Calculated properties

[r2SCAN+U] Sr16AgCo7Te8O48 [P-1, #2]: shear modulus = 53 GPa, elastic modulus (E) = 140 GPa